Calculated properties

Formula	Space group	Method	Remark	Mixing enthalpy with respect to I-4m2 RbLiZnSe2 and I-4m2 RbLiCdSe2 [meV/atom]
CdZnLi2Rb2Se4	#21	WC	doubtful: it includes the strain energy of another functional's geometry	-2.886